crystal, symmetry, case, theory, result
NaBaBS3, "P21/c, #14", -, r²SCAN+rVV10, atomic volume 22.6 Å³ per atom
MgSbF5, "P21/c, #14", -, the RPA on the volume (on r²SCAN's orbitals), RPA atomic volume 13.50 Å³ per atom
BaNi2Ga5, "Immm, #71", -, DFT (r2SCAN), crystal density 6.89 g/cc; energy above the lowest-energy combination of other phases 29 meV/atom; crystal binding energy relative to isolated atoms 3.65 eV atom⁻¹; total DOS at the Fermi energy 0.28 per eV per atom
Hg3BeTe4, "P-43m, #215", -, r²SCAN+rVV10, net magnetic moment μ 0.00 Bohr magnetons per atom
NiGeO2, "Pnma, #62", -, hybrid DFT (HSE06), calculated energy band gap 3.15 eV
Ni4Rh, "I4/mmm, #139", -, r²SCAN with spin-orbit coupling in second variation, r2SCAN m_orb at the site with the largest local moment 0.055 Bohr magnetons
Ag2CdSiTe4, "I-42m, #121", -, the Wannier-Mott model (on r²SCAN's masses and permittivity), Wannier-Mott exciton binding energy 0.010 eV; exciton Bohr radius (Wannier-Mott model) 75.1 Å
KLa2CuSe4, Cmcm, -, r²SCAN+rVV10, crystal density 5.10 g/cc; energy above the lowest-energy combination of other phases 7 meV/atom; crystal binding energy relative to isolated atoms 4.86 eV atom⁻¹
Mg2NCl, "R-3m, #166", -, hybrid DFT (HSE06), calculated energy band gap 3.65 eV
Nb4GaC3, "P63/mmc, #194", -, DFT (r2SCAN), incompressibility 231 GPa
BaAl2As2O7, "R32, #155", -, hybrid DFT (HSE06), calculated smallest valence-to-conduction band separation at the same k-point 5.72 eV
ordered AgGa0.5Al0.5Se2, "I-4, #82", (102) face, DFT (r2SCAN), surface formation energy 0.43 J/m²
CsBaPO4, P21/m, -, "diffusion Monte Carlo on cohesion (with LDA's fixed nodes, against r²SCAN)", cohesive energy correction ΔE_coh from diffusion quantum Monte Carlo -0.02 eV atom⁻¹
Ti2Nb2C3, "C2/m, #12", -, DFT (r2SCAN), net magnetic moment μ 0.00 Bohr magnetons per atom
CaRuO4, "Pbcn, #60", -, r²SCAN+DMFT at 600 K, magnetic-ion contribution to the states at the poorer edge of that gap 0.00 %
Li3Co3Ti6O16, "P21, #4", -, DFT (r2SCAN), G 65 GPa; Young's modulus 169 GPa